First-principles data

KFe$_{2}$Ge$_{3}$O$_{11}$H$_{3}$ (P6$_{3}$/m); r2SCAN+U; cell volume per atom 10 Å³/atom
Co2In2Si3 (P-3m1); r2SCAN meta-GGA; formation energy from the elements -0.3 eV per atom
GeIrF$_{8}$ (P3$_{1}$21); r2SCAN+rVV10 (remark: the magnetic order is undecided); net magnetic moment μ 0.0 μ_B/atom
Zn$_{3}$O$_{2}$S (P3); r2SCAN+rVV10; cell volume per atom 14 Å³/atom
Li$_{4}$SbN$_{3}$ (Ibca); r2SCAN meta-GGA; shear modulus G 64 GPa; Young's modulus 154 GPa
InBiO$_{3}$(010) slab (P$\bar{1}$); r2SCAN meta-GGA; surface energy per unit area 0.5 J/m^2
SnGeC (P-3m1); r2SCAN meta-GGA; cell volume per atom 18 Å³/atom
ordered Mg$_{0.25}$Zn$_{0.75}$Se (I$\bar{4}$2m); HSE06 hybrid DFT; calculated direct band gap 2.68 eV